a-SiO2 (4.1 F/nm²), C atom (bonded to 2 H, O and C; one of 3 alike) of intact adsorbed (3-aminopropyl)triethoxysilane, coverage 0.69 per nm²
functional: HSE06 ΔSCF on r²SCAN+rVV10 geometries
remark: its lab check passed, but had no case like this; one small patch, and a learned potential made the glass; the surface is metastable, as it has a lower form
BE(C 1s) relative to E_vac of the surface prior to adsorption (single-line experimental calibration): 292.54 eV

pristine Co(0001), C atom (bonded to H, 2 C and Mg; one of 3 alike) of intact adsorbed MgCp2, coverage 1.19 per nm²
functional: PBEsol ΔSCF on r²SCAN+rVV10 geometries
remark: its lab check passed, but had no case like this; partly dissociated, with a bond stretched by over 18%; at best metastable, as a reacted form is lower
C 1s BE (vs. E_F, one-point calibration to experiment): 284.38 eV

monoclinic HfO2(-111) fluorinated to 18.3 F atoms/nm², C atom (bonded to 2 H and 2 C) of intact adsorbed EtCOOH, coverage 0.76 per nm²
functional: HSE06 ΔSCF on r²SCAN+rVV10 geometries
remark: its lab check passed, but had no case like this; the surface is metastable, as it has a lower form; a bond of the surface opens
BE(C 1s) relative to E_vac of the surface prior to adsorption (single-line experimental calibration): 291.77 eV

bare (0001) β-Si3N4, C atom (in C8H12Pt; bonded to 3 C) of reacted Pt(MeCp)Me3 (split into C9H15Pt (on N and Si) and H (on N)), coverage 0.67 per nm²
functional: r²SCAN ΔSCF on r²SCAN+rVV10 geometries
remark: its lab check passed, but had no case like this; the surface is metastable, as it has a lower form; other products may be lower; less sure, as electrons probably drifted into a level that the hole pulls down
BE(C 1s) relative to E_vac of the surface prior to adsorption (single-line experimental calibration): 290.60 eV